Crystal; Symmetry; Case; Theory; Remark; Result
tetragonal germania; -; W(Ge) center, charge +2, no free-carrier scattering, 1e20 defects/cm³, averaged over directions; HSE06 (partly with r²SCAN force constants) + T-matrix and Boltzmann transport; "the same calculation in r2SCAN missed its lab check on dopants that give free carriers; the defect's scattering is probably a little low"; lattice thermal conductivity at 300 K with defect scattering from force-constant changes only 41.5 W/(m K)
zincblende aluminum antimonide; -; Sb vacancy, charge +1, no free-carrier scattering; r²SCAN + T-matrix and Boltzmann transport; "this method missed its lab check on dopants that give free carriers; the defect's scattering is probably a little low; rough, as it's largely extrapolated to long waves; a lower structure may have been missed; this charge state may not be the stable one"; phonon thermal conductivity at 300 K and a defect density of 1 × 10²¹ cm⁻³ 4.36 W/(m K)
cubic aluminum phosphide; -; Ni(i) center, neutral, 1e20 defects/cm³; HSE06 (partly with r²SCAN force constants) + T-matrix and Boltzmann transport; "the same calculation in r2SCAN missed its lab check; rough, as an atom is too loosely held to be harmonic"; κ_lat at 300 K with defect-induced IFC changes alone (defect mass set to zero) 69.3 W/(m K)
indium gallium zinc oxide (ZnInGaO4); R3m, #160; Hf(Ga) center, ordered model, charge +1, no free-carrier scattering, 1e20 defects/cm³; PBEsol (partly with r²SCAN force constants) + T-matrix and Boltzmann transport; "the same calculation in r2SCAN missed its lab check on dopants that give free carriers; the defect's scattering is probably a little low; the real, disordered material conducts heat much less well"; κL ∥ c at 300 K 14.9 W/(m K)
zinc-blende InP; F-43m; interstitial C, neutral, 2 unpaired electrons, 1e20 defects/cm³; PBEsol (partly with r²SCAN force constants) + T-matrix and Boltzmann transport; "the same calculation in r2SCAN missed its lab check; leaves out scattering by the defect's spin or reorientation"; "lattice contribution to thermal conductivity at 300 K including boundary scattering with Lb = 20 nm 3.52 W/(m K); lattice contribution to thermal conductivity at 300 K including boundary scattering with Lb = 100 nm 7.00 W/(m K); lattice contribution to thermal conductivity at 300 K including boundary scattering with Lb = 1000 nm 11.9 W/(m K)"
zincblende boron arsenide; -; Fe(i) center, charge +1, 3 unpaired electrons, no free-carrier scattering; HSE06 (partly with r²SCAN force constants) + T-matrix and Boltzmann transport; "the same calculation in r2SCAN missed its lab check on dopants that give free carriers; leaves out scattering by the defect's spin or reorientation; rough, as its electronic state depends on the k-points"; "lattice thermal conductivity at 300 K for a defect concentration of 1 × 10¹⁷ cm⁻³ 1570 W/(m K); lattice thermal conductivity at 300 K for a defect concentration of 1 × 10¹⁸ cm⁻³ 1230 W/(m K); kL (300 K, defect conc. 1e19 cm⁻³) 477 W/(m K); κ_latt(300 K) at a defect concentration of 1×10²⁰ cm⁻³ 138 W/(m K); phonon thermal conductivity at 300 K and a defect density of 1 × 10²¹ cm⁻³ 55.2 W/(m K)"
bixbyite indium(III) oxide; -; Na(In) center, C2-symmetric In site, charge -2, no free-carrier scattering, 1e20 defects/cm³; PBEsol (partly with r²SCAN force constants) + T-matrix and Boltzmann transport; "the same calculation in r2SCAN missed its lab check on dopants that give free carriers; the defect's scattering is probably a little low; the change in the bonds probably reaches beyond the atoms calculated"; "lattice contribution to thermal conductivity at 300 K including boundary scattering with Lb = 20 nm 3.35 W/(m K); lattice contribution to thermal conductivity at 300 K including boundary scattering with Lb = 100 nm 5.54 W/(m K); lattice contribution to thermal conductivity at 300 K including boundary scattering with Lb = 1000 nm 9.25 W/(m K)"
zincblende gallium phosphide; -; Cr(Ga) center, charge -1, 4 unpaired electrons, no free-carrier scattering; HSE06 (partly with r²SCAN force constants) + T-matrix and Boltzmann transport; "the same calculation in r2SCAN missed its lab check on dopants that give free carriers; the defect's scattering is probably a little low; leaves out scattering by the defect's spin or reorientation; rough, as its electronic state depends on the k-points"; "lattice thermal conductivity at 300 K for a defect concentration of 1 × 10¹⁷ cm⁻³ 112 W/(m K); lattice thermal conductivity at 300 K for a defect concentration of 1 × 10¹⁸ cm⁻³ 99.4 W/(m K); kL (300 K, defect conc. 1e19 cm⁻³) 64.4 W/(m K); κ_latt(300 K) at a defect concentration of 1×10²⁰ cm⁻³ 29.6 W/(m K); phonon thermal conductivity at 300 K and a defect density of 1 × 10²¹ cm⁻³ 11.1 W/(m K)"
β-Ga2O3; C2/m; Se on O's site, threefold (two octahedral Ga neighbors) O site, charge +2, Se relaxed off the site, no free-carrier scattering, 1e20 defects/cm³, averaged over directions; HSE06 (partly with r²SCAN force constants) + T-matrix and Boltzmann transport; "the same calculation in r2SCAN missed its lab check on dopants that give free carriers; the defect's scattering is probably a little low"; "lattice contribution to thermal conductivity at 300 K including boundary scattering with Lb = 20 nm 4.52 W/(m K); lattice contribution to thermal conductivity at 300 K including boundary scattering with Lb = 100 nm 6.66 W/(m K); lattice contribution to thermal conductivity at 300 K including boundary scattering with Lb = 1000 nm 9.70 W/(m K)"
rutile tin dioxide; -; Mg(i) center, charge +2, no free-carrier scattering, 1e20 defects/cm³, averaged over directions; HSE06 (partly with r²SCAN force constants) + T-matrix and Boltzmann transport; "the same calculation in r2SCAN missed its lab check on dopants that give free carriers; the defect's scattering is probably a little low"; κ_lat at 300 K with defect-induced IFC changes alone (defect mass set to zero) 32.9 W/(m K)
diamond cubic silicon; -; N(i) center, charge -1, no free-carrier scattering, 1e20 defects/cm³; r²SCAN + T-matrix and Boltzmann transport; "this method missed its lab check on dopants that give free carriers; rough, as an atom is too loosely held to be harmonic; its structure depends on the supercell's size"; κ_lat at 300 K with defect-induced IFC changes alone (defect mass set to zero) 107 W/(m K)
diamond-cubic germanium; Fd-3m, #227; Co(Ge) center, neutral, 1 unpaired electron; PBEsol (partly with r²SCAN force constants) + T-matrix and Boltzmann transport; "the same calculation in r2SCAN missed its lab check; leaves out scattering by the defect's spin or reorientation; from a small supercell, whose images affect the defect strongly; the host's gap nearly or wholly closes in this functional; sensitive to a small gap between the defect's levels"; "lattice thermal conductivity at 300 K for a defect concentration of 1 × 10¹⁷ cm⁻³ 49.8 W/(m K); lattice thermal conductivity at 300 K for a defect concentration of 1 × 10¹⁸ cm⁻³ 49.2 W/(m K); kL (300 K, defect conc. 1e19 cm⁻³) 44.6 W/(m K); κ_latt(300 K) at a defect concentration of 1×10²⁰ cm⁻³ 29.5 W/(m K); phonon thermal conductivity at 300 K and a defect density of 1 × 10²¹ cm⁻³ 13.1 W/(m K)"
zinc-blende ZnSe; F-43m; N on Se's site, charge -1, no free-carrier scattering, 1e20 defects/cm³; r²SCAN + T-matrix and Boltzmann transport; "this method missed its lab check on dopants that give free carriers; the defect's scattering is probably a little low"; "lattice contribution to thermal conductivity at 300 K including boundary scattering with Lb = 20 nm 3.47 W/(m K); lattice contribution to thermal conductivity at 300 K including boundary scattering with Lb = 100 nm 6.65 W/(m K); lattice contribution to thermal conductivity at 300 K including boundary scattering with Lb = 1000 nm 11.2 W/(m K)"
wurtzite GaN; P63mc; interstitial Cl, charge +1, no free-carrier scattering, averaged over directions; HSE06 (partly with r²SCAN force constants) + T-matrix and Boltzmann transport; "the same calculation in r2SCAN missed its lab check on dopants that give free carriers; the defect's scattering is probably a little low; rough, as a distortion around the defect is nearly unstable"; "lattice thermal conductivity at 300 K for a defect concentration of 1 × 10¹⁷ cm⁻³ 235 W/(m K); lattice thermal conductivity at 300 K for a defect concentration of 1 × 10¹⁸ cm⁻³ 217 W/(m K); kL (300 K, defect conc. 1e19 cm⁻³) 158 W/(m K); κ_latt(300 K) at a defect concentration of 1×10²⁰ cm⁻³ 59.9 W/(m K); phonon thermal conductivity at 300 K and a defect density of 1 × 10²¹ cm⁻³ 13.4 W/(m K)"
zincblende silicon carbide; -; Cu(C) center, charge +2, 1 unpaired electron, no free-carrier scattering; HSE06 (partly with r²SCAN force constants) + T-matrix and Boltzmann transport; "the same calculation in r2SCAN missed its lab check on dopants that give free carriers; the defect's scattering is probably a little low; leaves out scattering by the defect's spin or reorientation; may not be converged in the phonon mesh; rough, as its electronic state depends on the k-points"; "lattice thermal conductivity at 300 K for a defect concentration of 1 × 10¹⁷ cm⁻³ 537 W/(m K); lattice thermal conductivity at 300 K for a defect concentration of 1 × 10¹⁸ cm⁻³ 503 W/(m K); kL (300 K, defect conc. 1e19 cm⁻³) 361 W/(m K); κ_latt(300 K) at a defect concentration of 1×10²⁰ cm⁻³ 146 W/(m K)"
zincblende aluminum arsenide; F-43m, #216; P(i) center, charge -1, no free-carrier scattering, 1e20 defects/cm³; PBEsol (partly with r²SCAN force constants) + T-matrix and Boltzmann transport; "the same calculation in r2SCAN missed its lab check on dopants that give free carriers; the defect's scattering is probably a little low; from a small supercell, whose images affect the defect strongly"; κ_lat at 300 K with defect-induced IFC changes alone (defect mass set to zero) 25.4 W/(m K)
zincite (zinc oxide); -; C(O) center, charge +4, C relaxed off the site, like an interstitial beside a vacancy, no free-carrier scattering, 1e20 defects/cm³, averaged over directions; r²SCAN + T-matrix and Boltzmann transport; "this method missed its lab check on dopants that give free carriers; the defect's scattering is probably a little low; rough, as an atom is too loosely held to be harmonic"; lattice thermal conductivity at 300 K with defect scattering from force-constant changes only 13.6 W/(m K)
wurtzite aluminum nitride; P63mc, #186; Cr(Al) center, charge -1, 4 unpaired electrons, no free-carrier scattering, 1e20 defects/cm³; PBEsol (partly with r²SCAN force constants) + T-matrix and Boltzmann transport; "the same calculation in r2SCAN missed its lab check on dopants that give free carriers; the defect's scattering is probably a little low; leaves out scattering by the defect's spin or reorientation; sensitive to a small gap between the defect's levels"; "κL (⊥ c, 300 K) 114 W/(m K); κL ∥ c at 300 K 119 W/(m K)"
zincblende gallium arsenide; -; Hf(Ga) center, neutral, 1 unpaired electron, 1e20 defects/cm³; HSE06 (partly with r²SCAN force constants) + T-matrix and Boltzmann transport; "the same calculation in r2SCAN missed its lab check; leaves out scattering by the defect's spin or reorientation; from a small supercell, whose images affect the defect strongly; the force constants are rough"; "LTC at 300 K with the defect modelled solely by its mass difference ΔM 29.0 W/(m K); lattice thermal conductivity at 300 K with defect scattering from force-constant changes only 27.2 W/(m K)"
alpha-aluminum oxide; -; S(O) center, charge +4, S relaxed off the site, like an interstitial beside a vacancy, no free-carrier scattering, 1e20 defects/cm³, averaged over directions; PBEsol (partly with r²SCAN force constants) + T-matrix and Boltzmann transport; "the same calculation in r2SCAN missed its lab check on dopants that give free carriers; the defect's scattering is probably a little low"; lattice thermal conductivity at 300 K with defect scattering from force-constant changes only 23.1 W/(m K)